DFT results

Compound & Symmetry & Case & Theory & Remark & Surface energy γ [J m⁻²] \\
\hline
CdNa & #59 & (010)-oriented surface, t$_{film}$ = 5.2 Å & GGA-PBEsol & - & 0.3 \\
NiAs-type PtSn & - & (10-10)-oriented surface, t$_{film}$ = 3.6 Å & r2SCAN meta-GGA & - & 1.0 \\
GeMg2Se3 & P-3m1 & (11-20) surface, 5.9 Å film & GGA-PBE & - & 0.7 \\
GaAlSb2 & R3m & (11-20) surface, 6.5 Å film & SevenNet-0 (machine-learned potential) & - & 0.4 \\
V2WTi & Fm-3m & (110) surface, 6.5 Å film & GGA-PBE & doubtful: it includes the strain energy of another functional's geometry & 2.4 \\
Ag$_{2}$Cd & #71 & (001)-oriented surface, t$_{film}$ = 4.5 Å & optB88-vdW & doubtful: it includes the strain energy of another functional's geometry & 1.0 \\
Mo$_{2}$Si$_{6}$W & #21 & (001)-oriented surface, t$_{film}$ = 13.2 Å & GGA-PBEsol & - & 2.2 \\
Si$_{2}$TiZr & #31 & (010)-oriented surface, t$_{film}$ = 6.8 Å & GGA-PBEsol & doubtful: it includes the strain energy of another functional's geometry & 2.7 \\